DFT results

| compound | space group | method | K0 [GPa] |
|---|---|---|---|
| monoclinic Sc2S3 | P2_1/m | r²SCAN+rVV10 | 68 |
| triclinic CsLa4Ta5W3O28 | P1 | DFT (r2SCAN) | 29 |
| tetragonal Li7AgGa8Te16 | P-4 | DFT (r2SCAN) | 31 |
| HfNb5Ge6Sb5Te | P4mm | DFT (r2SCAN) | 118 |
| orthorhombic AgTaF8 | Cmcm | r²SCAN+rVV10 | 35 |
| Ba2Co7As24 | R-3 | DFT (LDA) | 117 |
| monoclinic Na4P2Se6 | P2_1/c | r²SCAN+rVV10 | 15 |
| monoclinic K6Ba6In5AlP12 | P2/c | r²SCAN+rVV10 | 35 |
| hexagonal CoIr2 | P6_3/mmc | DFT (r2SCAN) | 312 |
| trigonal TlPbSbO6 | P312 | DFT (r2SCAN) | 135 |
| triclinic Li13Zn11N12 | P1 | DFT (r2SCAN) | 123 |
| hexagonal Nb2IrAl3 | P6_3/mmc | DFT (r2SCAN) | 186 |